Cs3NbF7 [Cm] was studied in r2SCAN shifted to the HSE06 gap, where its theoretical onset above band gap equals 5.22 eV, its onset of direct absorption at 10 per μm equals 7.88 eV, its direct absorption at 589 nm equals 0.00 per μm and its efficiency of an ideal solar cell 0.5 μm thick by direct absorption equals 0.5 %.
Rb$_{2}$MgPu$_{2}$Se$_{6}$ [C2/m, monoclinic] was studied in r2SCAN+rVV10 shifted to the HSE06 gap, where its theoretical onset above band gap equals 0.20 eV, its onset of direct absorption at 10 per μm equals 1.62 eV, its direct absorption at 589 nm equals 8.7 per μm and its efficiency of an ideal solar cell 0.5 μm thick by direct absorption equals 27.4 %.